InAl4P4Sb [R3m], neutral Sb vacancy, 40-atom cell by PBEsol+D3(BJ) -> net spin magnetization integrated over the cell 1 Bohr magnetons, largest atomic spin magnetic moment 0.431 Bohr magnetons
CoCuNiSi [F-43m] by EV93 -> average DOS within approximately ±0.4 eV of the Fermi level 0.608 states/eV per atom, spin polarization near the Fermi level -1.26 %
Ge6Se8Sn, neutral Sn-on-Se antisite defect (next to 2 Ge and 1 Sn) in a sheet, 30-site supercell by HSE06 -> computed largest gap near E_F 0.758 eV, computed occupied-unoccupied gap 0.758 eV
(10-10) Pd6ScSn2 surface [P-62m], d_slab = 19.4 Å by SCAN+rVV10 (remark: doubtful: it includes the strain energy of another functional's geometry) -> surface formation energy 1.44 J m-2
MgCdHg2Te4 [R3m], (11-20) surface, 9.2 Å film by r2SCAN -> surface formation energy 0.22 J m-2
ordered MoVS1.5Se2.5 [Pm] by PBEsol+DMFT -> largest long-lived d-shell local moment in the paramagnetic state 0.340 Bohr magnetons, largest equal-time local magnetic moment of any d shell 1.824 Bohr magnetons
Se10Sn4Ta [P-3m1], Sb dopant on a Sn site (site 2 of 2), 1 in every 12 substituted by rVV10 -> average DOS within approximately ±0.4 eV of the Fermi level 0.283 states/eV per atom
(110) GdHg surface [Pm-3m], d_slab = 7.8 Å by PBEsol -> surface formation energy 0.95 J m-2
Pd2SbSn4 [R-3m] by SevenNet-0 (machine-learned potential) -> compression modulus 56 GPa
O9Te4 [R-3] by LDA -> computed largest gap near E_F 2.291 eV, computed occupied-unoccupied gap 2.291 eV
Ca3Ag2Zn [P4/mmm], (101) surface, 10.3 Å film by PBEsol -> computed band-gap energy 0.00 eV
Au6CuAl2 [Fmmm], (001) surface, 12.4 Å film by vdW-DF2 -> workfunction 4.73 eV
C3Hf4O [Cmmm], N dopant on a C site (site 1 of 2), 1 in every 12 substituted by PBEsol -> average DOS within approximately ±0.4 eV of the Fermi level 0.231 states/eV per atom
Ru2TaTi [Cmmm], neutral Ru vacancy (8-fold site), 24-atom supercell, referenced to the pure elements by r2SCAN -> defect formation energy 1.80 eV
KCuS [Pnma] by r2SCAN -> m_e* 0.52 m_e
AsO3Sb [P21/c], 2D sheet, 1-layer-thick film by MACE-MPA-0+D3(BJ) (machine-learned potential) -> ΔE_f -1.38 eV atom⁻¹